PBEsol gives Au2ZnGeS4 (space group Pmn21) (remark: doubtful) a directionally averaged hole effective mass (harmonic mean) of 0.822 mₑ. LDA gives rhombohedral MgCd$_4$S$_5$ (space group R3m, no. 160) a directionally averaged hole effective mass (harmonic mean) of 0.356 mₑ. r²SCAN predicts that orthorhombic BeHg$_3$TeS$_3$ (space group Amm2, no. 38) has a directionally averaged hole effective mass (harmonic mean) of 0.117 mₑ and an excess enthalpy over a mechanical mixture of Amm2 BeHg$_3$Te$_4$ and Amm2 BeHg$_3$S$_4$ of -11.89 meV per atom. r²SCAN predicts that orthorhombic MoInO$_4$ (space group Cmmm, no. 65) has a directionally averaged hole effective mass (harmonic mean) of 1.457 mₑ and a highest spin moment of any atom of 0.625 μ_B.